Within HSE06 on r2SCAN geometries, a Ga atom (bonded to 4 O at 1.80 to 1.89 Å) in amorphous oxide with a metal composition of In:Ga:Zn = 2:2:1 (defect-free, quenched sample 7) (remark: such values missed their lab check; a learned potential made the glass) is found to have a quadrupole coupling C_Q of ⁷¹Ga of -15.3 MHz.
Ge3La2Li2 (Cmcm) (r2SCAN structure, axes a < c < b) was studied in r2SCAN + Boltzmann transport with a constant relaxation time (remark: this method missed its lab check on Hall coefficients for a constant mean free path; a component's sign depends on the scattering that is assumed; so anisotropic that a polycrystal's value can lie far from the mean), where its ordinary weak-field Hall coefficient at 295 K (negative if electron-like) (field along a) equals 0.970 ×10⁻¹⁰ m³/C, its ordinary weak-field Hall coefficient at 295 K (negative if electron-like) (field along b) equals 26.2 ×10⁻¹⁰ m³/C, its ordinary weak-field Hall coefficient at 295 K (negative if electron-like) (field along c) equals 61.9 ×10⁻¹⁰ m³/C and its ordinary weak-field Hall coefficient at 295 K (negative if electron-like) (averaged over directions) equals 29.7 ×10⁻¹⁰ m³/C.
Within HSE06 on r2SCAN geometries, a Ga atom (with a share of the trapped electrons; neighbours O at 1.86, 1.90 and 1.96 Å; nearest metal In at 2.72 Å; 3.88 Å from the defect) at interstitial H (charge -1; as a hydroxyl; nearest metals Zn at 2.4 Å, In at 2.5 Å, In at 2.5 Å, In at 2.6 Å and In at 2.9 Å) in amorphous In-Ga-Zn oxide (In:Ga:Zn = 2:3:1) (remark: such values missed their lab check; a learned potential made the glass; metals trap two of the electrons, and in HSE06 such forms are almost never as stable as charge +1; includes a lasting rearrangement of the glass) is found to have a quadrupole coupling C_Q of ⁷¹Ga of -16.7 MHz and a field-gradient asymmetry η of 0.75.
a single Mn_Mo defect on a site 0.7 Å under the stepped (321) surface of Mo was studied in r2SCAN+rVV10 on rescaled rev-vdW-DF2 geometries (remark: the same calculation in rev-vdW-DF2 missed its lab check on pure metals; reference state: its moment differs between functionals, so its structure may too), where its segregation energy (from the like site 4.0 Å deep, negative if this site is favored) equals -0.53 eV.